Crystal  System  Functional  Shortest C-Ir bond length between adsorbate and surface [Å]  Largest change in C–H bond distance upon adsorption [Å]
CH₃ on clean Ir(111)  adsorbed as the whole molecule, 0.98 per square nanometre  r2SCAN+rVV10  2.11  0.013